Simulation summary

HSE predicts that RbMnScSe<sub>3</sub> (Cmcm) has a calculated E<sub>gap</sub> of 2.56 eV.
r2SCAN+rVV10 gives Tl<sub>2</sub>Ac<sub>2</sub>NpS<sub>6</sub> (C2/m) a cell volume per atom of 31.5 Å^3/atom.
HSE predicts that CeAc<sub>4</sub>N<sub>5</sub> (I4) has a calculated E<sub>gap</sub> of 0.33 eV.
r2SCAN+rVV10 predicts that Tl<sub>3</sub>Ca<sub>2</sub>NpSe<sub>6</sub> (C2/m) has a cell volume per atom of 28.7 Å^3/atom.